Crystal & Case & Theory & Site spin magnetisation (Voronoi-cell integration) [electrons] & Ns↑ − Ns↓ in the atom's PAW sphere [electrons] & Np↑ − Np↓ in the atom's PAW sphere [electrons] & Integrated d spin density inside the atomic PAW sphere [electrons] \\
\hline
Si & carbon substitutional neighboring chromium at an interstitial site (C_Si–Crᵢ), charge 0, spin 2, about Cs symmetry, nucleus: Si with 4 Si at 2.31 to 2.39 Å and 1 Cr at 2.57 Å, 2.57 Å from the atom with the most spin & HSE06 hybrid DFT & 0.031 & -0.003 & 0.003 & 0.004 \\